Computed values

compound; space group; system; theory; result
tetragonal AuCe2O4; I4/mmm; -; SevenNet-l3i5 (machine-learned potential); bulk modulus 150 GPa
Ga2SeS; -; sheet; HSEsol; valence band maximum below the vacuum level 6.6 eV
InGaY2N4; P-42m; -; GW (G0W0 from PBE); calculated band-gap energy 1.0 eV
half-Heusler NiHfSi; -; -0.75% (001) biaxial strain; HSE06; calculated band-gap energy 0.8 eV